Aurivillius-phase SrBi2Ta2O9 (Cmc21), Si on Bi's site by DD-RSH-CAM → nearest-neighbour Si–O distance, charge state +1 1.61 Å, Δr(Si) from the lattice site, q = +1 1.89 Å